The etch step (*Si)GeH2Cl + HF(g) → *SiH + GeH2ClF(g) (HF breaking the last Ge-Si back bond) on Si(111), with one H on each top Si atom (1.15 nm² cell) was studied in HSE06-D3(BJ)//r2SCAN+rVV10 with a CCSD(T) cluster correction (remark: not checked against measurements), where its ΔE_ads prior to reaction (< 0 when bound) equals -0.24 eV, its reaction energy from separated reactants to separated products equals 0.08 eV, its E(adsorbed products) − E(separated reactants) equals -0.14 eV and its desorption energy E_des of the volatile product equals 0.22 eV.
An O atom (neighbours Ga at 1.80 Å (which has 4 O), Ga at 1.83 Å (4 O), Ga at 2.34 Å (5 O); 2.99 Å from the defect) at an O vacancy (charge +2; the missing O was bonded to 1 Ga and 2 Zn; nearest metals Zn at 2.4 Å, Zn at 2.6 Å, Ga at 2.8 Å, Ga at 3.4 Å and Ga at 3.4 Å) in amorphous indium gallium zinc oxide with an atomic ratio of In:Ga:Zn = 1:3:2 (broadening = 1 eV, energy calibrated to expt. ZnO peak) was studied in r2SCAN with half a core hole (remark: not checked against measurements; a learned potential made the glass), where its O K-edge absorption cross section at the 1st of 4 peaks equals 0.85 Mb, its oxygen K-edge photoabsorption cross section at peak 2 of 4 equals 0.96 Mb, its photoabsorption cross-section σ at the 3rd of 4 O K-edge peaks equals 0.96 Mb and its absolute height of the 4th of 4 oxygen K-edge XAS peaks equals 0.49 Mb.
Within LAK on r2SCAN geometries, an O atom (bonded to 2 In and 1 Zn; to 3 In and 1 Zn without the defect; 2.98 Å from the defect) at an O vacancy (charge 0; the missing O was bonded to 3 In and 1 Zn; nearest metals In at 1.2 Å, Zn at 2.1 Å, In at 2.3 Å, In at 3.1 Å and In at 3.2 Å) in amorphous In-Zn oxide (In:Zn = 1:2) (remark: such values missed their lab check; a learned potential made the glass; the structure isn't a minimum in HSE06) is found to have an electric quadrupole coupling constant C_Q of the O-17 nucleus of 5.15 MHz.
the dissociation of adsorbed Al(CH3) into adsorbed Al and CH3 on the W(110) surface was studied in rev-vdW-DF2 (remark: this method puts whole depositions too far uphill), where its ΔEr (each adsorbed species calculated separately) equals -0.07 eV.
Within BEEF-vdW on rescaled rev-vdW-DF2 geometries, the Ni_Si defect 3.0 Å beneath the Co/Si-terminated (100) surface of CoSi (remark: the same calculation in rev-vdW-DF2 missed its lab check on pure metals) is found to have an impurity segregation energy, E(this site) − E(same site type 4.4 Å deep) of -0.02 eV.
Within r2SCAN+rVV10, the reaction Si-C + NH3 → Si-NH2 + H-C of one molecule with one Si-C bond in Si40C44H60 model of a-SiC:H at 42 at% H (at one 1.91 Å bond picked for a low transition state and for a low product, with the attacked Si bonded to 1 H and 3 C, and the leaving C to 1 H and 3 Si at angles of 101°, 103° and 131° to the bond, before the molecule comes) (remark: the glass is a bond-switching model) is found to have a Bader atomic charge Q of the attacked silicon centre of 2.72 e and a Bader charge on the leaving C atom of -2.05 e.
An ordered monolayer of the silanetriol C8H20O3Si (O-H* + R-Si(OH)3 → O-Si(OH)2R* + H2O, R = octyl) on hydroxylated α-Al2O3(0001) slab with 15.3 bridging OH per nm² of surface was studied in BEEF-vdW on rev-vdW-DF2 geometries (remark: this kind of calculation missed its lab check; the silanes aren't cross-linked), where its preferred areal density based on per-molecule energy (3.41 versus 5.11) equals 3.41 molecules/nm².
An ordered monolayer of the silanetriol C12H25F3O3Si (O-H* + R-Si(OH)3 → O-Si(OH)2R* + H2O, R = 12,12,12-trifluorododecyl) on α-quartz SiO2(0001) with 9.7 geminal silanols per nm² (3.25 molecules per nm², 2 per cell) was studied in rev-vdW-DF2 (remark: this kind of calculation missed its lab check; such tilts were far too large; the silanes aren't cross-linked), where its average chain tilt angle with respect to the surface normal equals 53 degrees.